| formula | space group | case | functional | remark | result |
|---|---|---|---|---|---|
| WCo₅ | P-62m | (10-10) slab, 11.3-Å-thick slab | GGA-PBEsol | - | DOS near EF (about ±0.2 eV) 1.267 states/eV per atom; DOS spin polarization near EF -38.74 %; largest atomic spin magnetic moment 1.449 μB |
| Nb₃N₂ | R-3c | (0001) slab, 10.3-Å-thick slab | HISS | - | DOS near EF (about ±0.2 eV) 0.498 states/eV per atom |
| AgCu₃ | P4/mmm | (110) slab, 5.7-Å-thick slab | LDA | doubtful | DOS near EF (about ±0.2 eV) 0.382 states/eV per atom |
| DyCd₂ | P6/mmm | - | HSE06 | - | DOS near EF (about ±0.2 eV) 1.003 states/eV per atom; DOS spin polarization near EF -58.96 %; largest atomic spin magnetic moment 4.483 μB |